Simulation summary

- rhombohedral AlO₃Ti (No. 148), under biaxial strain of +1% in the (0001) plane: mBEEF density of states within about 0.2 eV of the Fermi level 0.403 states/eV per atom, spin polarisation near the Fermi level 100 %, largest spin moment on one atom 0.920 μB
- rhombohedral AlAu₆ (No. 148), pressure: 15 GPa: DFT-r2SCAN density of states within about 0.2 eV of the Fermi level 0.284 states/eV per atom
- trigonal Mg₂Se₃Ta (No. 164): r2SCAN-L density of states within about 0.2 eV of the Fermi level 0.357 states/eV per atom
- trigonal S₆SnW₂ (No. 156): vdW-DF2 density of states within about 0.2 eV of the Fermi level 0.064 states/eV per atom